When monoclinic FeNiP (iron nickel phosphide) (Pm, No. 6) ((010) biaxial strain, ε = -1%) is calculated with GGA-PBEsol, the calculated E_gap is 0.00 eV. When tetragonal RuIn3 intermetallic (P42/mnm, No. 136) is calculated with GGA-PBE, the calculated E_gap is 0.25 eV. When a sheet of HfSeO (+1% biaxial strain in its plane) is calculated with r²SCAN, the calculated E_gap is 1.65 eV. We ran GLLB-SC on trigonal In3P2As (P3m1, No. 156) ((0001) biaxial strain, ε = -1.5%) and found that its calculated E_gap is 0.77 eV. When monoclinic VW2MoSi8 (vanadium tungsten molybdenum silicide) (P2/m, No. 10) (+2% biaxial strain parallel to (010), zero out-of-plane strain) is calculated with r²SCAN, the calculated E_gap is 0.00 eV. When LaRu2Ge2 (I4/mmm) (+1% biaxial strain in the (110) plane) is calculated with GGA-PBEsol, the calculated E_gap is 0.00 eV. When PbZrO2Se (P4/mmm) (at 7.5 GPa) is calculated with TPSS, the calculated E_gap is 0.93 eV. When KCuNbN2 (P-4m2) (-0.8% biaxial strain in the (100) plane) is calculated with revTPSS, the calculated E_gap is 0.00 eV.